vacuum-separated Hf₀.₅Zr₀.₅O₂ (1̄11) slab containing 5 cation layers and constructed from the monoclinic structure (space group P21/c), Hf and Zr in alternate planes, with 3 H2O taken up on each face per 44 Å² cell
functional: r2SCAN+rVV10
remark: not checked against measurements
mean bond length of OH bound to 2 cations (at the surface): 2.20 Å
mean Bader charge of OH bound to 2 cations (at the surface): -0.70 e
mean bond length of H2O bound to 1 cation (at the surface): 2.30 Å
mean Bader charge of H2O bound to 1 cation (at the surface): 0.00 e

AlCl3 adsorbed on β-Si3N4(0001) with 6.0 NH2 and 6.0 NH per nm², coverage 0.67 per nm², intact
functional: r2SCAN+rVV10
shortest bond from adsorbate Al to surface N: 1.92 Å
largest change in Al-Cl bond length on adsorption: 0.070 Å